Computed values

[HSE06] TaMo6 (space group R-3m, No. 166), -2% equibiaxial strain in (0001): DOS within ~0.2 eV of EF = 0.361 states/eV per atom, elastic strain energy = 18.11 meV/atom, average in-plane stress (tensile positive) = -9.083 GPa
[PBEsol] Cs2PbBr4 (space group C2/m, No. 12) (remark: doubtful): electron band mass = 0.63 m0
[r2SCAN] BeOsPb (space group I4mm) (remark: without LO-TO splitting): highest phonon wavenumber at q = 0 (without LO–TO splitting) = 471 cm^-1
[r2SCAN+rVV10] ZrTi3Zn4 (space group P4mm, No. 99) (remark: doubtful: it includes the strain energy of another functional's geometry): formation enthalpy = -0.17 eV atom⁻¹
[PBEsol] YSF (space group Pnma, No. 62): static dielectric constant = 11.8
[BLYP] NaLu2NbO6 (space group R3, No. 146) (remark: doubtful): electron band mass = 3.12 m0
[PBEsol] ZnIn2 (space group I4/mcm): formation enthalpy = 0.03 eV atom⁻¹
[PBEsol] chlorargyrite (AgCl), +0.8% strain applied along the [111] axis: elastic strain energy = 0.056 meV/atom, uniaxial tensile stress (negative in compression) = 0.112 GPa
[SG4] Ca2AuGa3 (space group Cm): formation enthalpy = -0.62 eV atom⁻¹
[HSE06+D3] BBr3 (space group P6_3/m, No. 176), under an applied pressure of 2 GPa: lowest Γ-point phonon frequency excluding acoustic modes (imaginary reported as negative) = 36.72 cm^-1
[PBEsol] PtCu2Al (space group Pmm2): theoretical energy band gap = 0.00 eV
[r2SCAN+D3(BJ)-ATM] La3Si2N3O4 (space group I-4m2): electron band mass = 0.51 m0
[r2SCAN] ScPdGe (space group P-62m): phonon-induced electrical resistivity parallel to the basal plane at 300 K = 68.67 μΩ-cm, c-axis resistivity due to electron-phonon scattering at 300 K = 32.17 μΩ-cm, dimensionless electron–phonon coupling λel-ph = 0.634, electronic mean free path at T = 300 K = 3.223 nm
[PBEsol] InGa3NP2As (space group Pmm2, No. 25), -3% equibiaxial strain in (001): lowest Γ-point phonon frequency excluding acoustic modes (imaginary reported as negative) = 67.93 cm^-1
[revPBE0] CoNbO3 (space group R-3, No. 148): magnetic moment per atom = 0.00 Bohr magnetons per atom
[LDA] Ga4P2AsSb (space group P3m1, No. 156): theoretical energy band gap = 0.00 eV